Calculated properties

Task: estimate the DD-PBE0 on HSE06 geometries result for a substitutional Mn atom (Mn_Si) in c-Si (charge +1, spin 1, about Td symmetry, nucleus: Si with 4 Si at 2.35 to 2.36 Å, 3.88 Å from the atom with the most spin, mean of 12 alike) (remark: may be spin-contaminated).
Answer: ∫(ρ↑ − ρ↓) dV over the atom's Voronoi cell -0.014 electrons

Task: estimate the r²SCAN on HSE06 geometries result for the vacancy–Ti complex (Va_O–Ti_Hf) in baddeleyite-type HfO2 (charge -2, spin 1, on the O site with 4 Hf at a mean 2.20 Å, about C1 symmetry, nucleus: Hf with 7 O at 2.04 to 2.27 Å, 3.37 Å from the atom with the most spin).
Answer: ∫(ρ↑ − ρ↓) dV over the atom's Voronoi cell 0.018 electrons